PBEsol gives SrCaRuH₆ (F4̄3m) an electron band mass of 0.67 m_0.
r2SCAN predicts that TiZnIn₂ (P4/mmm) (on the lattice of ScZnIn2) has a room-temperature resistivity of 15.8 μΩ·cm.
r2SCAN predicts that gallium sesquisulfide (Imm2) (remark: doubtful: two programs disagree under PBEsol) has a κl,avg (300 K) of 13.63 W m-1 K-1 and an orientation-averaged phonon thermal conductivity at 300 K for isotopically pure material of 13.90 W m-1 K-1.
r2SCAN-L gives V₂NiSi₂ (P4/mbm) (on the lattice of Ti2NiSi2) a mean density of states in a window of roughly ±0.2 eV centred on EF of 0.951 states/eV per atom.
PBEsol gives BaSr2As2 (P-3m1) (remark: doubtful: two programs disagree under PBEsol) a mh* (harmonic average over directions) of 0.574 m_0 and a c33 of 28.38 GPa.
vdW-DF-cx gives ordered TiSi₀.₅Ge₀.₅ (Pmmm) a mean density of states in a window of roughly ±0.2 eV centred on EF of 0.601 states/eV per atom and a mean Fermi velocity ⟨vF⟩ of 3.547 10⁵ m/s.
SCAN0 predicts that CsCd4P2As (P4/mmm) has a computed minimum direct energy gap of 1.863 eV.
LDA predicts that NiGaAs (F4̄3m) (remark: without LO-TO splitting) has a maximum zone-center phonon frequency (no LO-TO splitting) of 208 cm^-1.
r2SCAN+D3(BJ) gives Ga2SeS (R3m) (+0.5% uniaxial strain along [1-100]) a computed minimum direct energy gap of 1.594 eV.
r2SCAN predicts that Al₈Si (I4/mmm) has a V/N of 15.6 Å³ per atom.
PBEsol gives HgSnAs₂ (I4̄2d) a V/N of 28.1 Å³ per atom.
GFN1-xTB (tight binding) predicts that ordered In₀.₇₅Ga₀.₂₅N (I4̄2m) (+3% biaxial strain in the (001) plane, other dimensions held) has an energy difference ΔE with respect to the unstrained lattice of 15.23 meV per atom and a mean biaxial stress (tension positive) of 4.766 GPa.
PBEsol gives Ca₂CuB (R3m) a lowest optical phonon frequency at Γ (imaginary shown as negative) of 122.0 cm^-1, a phonon-limited in-plane resistivity ρab at 300 K of 22.55 μΩ·cm, a phonon contribution to the c-axis resistivity at 300 K of 65.57 μΩ·cm, a total EPC strength λ of 0.333 and an electron MFP at 300 K of 7.188 nm.
LDA predicts that LaSnO (P4/nmm) has a computed band gap Eg of 0.00 eV.
r2SCAN gives Ca₂AgCuS₄ (C2/m) a crystal density of 3.756 g/cc, an average nearest-neighbor distance ⟨dNN⟩ of 2.440 Å, an a of 7.752 Å, a unit cell dimension b of 10.81 Å, a c-axis lattice parameter of 4.009 Å and a conventional unit cell angle β of 91.46 degrees.
PBEsol gives CsRbNa₂Ti₂O₆ (Amm2) (+1.2% uniaxial strain along [100]) a V/N of 15.3 Å³ per atom.